Calculated properties

Task: estimate the hybrid DFT (HSE06) result for Ba3SrMn2O6 (C2).
Answer: largest atomic spin magnetic moment 3.651 Bohr magnetons

Q: What does hybrid DFT (HSE06) give for Hf4ZrN4 (I4/m) (-1.5% equibiaxial strain in (001))?
A: The atomic volume is 12.7 Å³ per atom.